| Compound | Symmetry | Case | Functional | Result |
|---|---|---|---|---|
| Ir1 O4 Ru1 | Cmmm | neutral interstitial C (C_i), 24-atom simulation cell | optB86b-vdW | density of states within about 0.4 eV of the Fermi level 0.460 states/eV per atom |
| As1 Bi1 K4 Na2 | P-6m2 | Te atom occupying an As lattice site (TeAs), substitution level 1/4 | rSCAN | computed gap between filled and empty levels 0.000 eV |
| Li2 Nb1 O3 | C2/m | - | DFT (PBEsol) | formation energy -2.41 eV/atom |
| Mo1 S8 W1 Zr2 | Pm | neutral S vacancy defect (VS) (site 6 of 8), 24-atom simulation cell | rVV10 | density of states within about 0.4 eV of the Fermi level 0.526 states/eV per atom |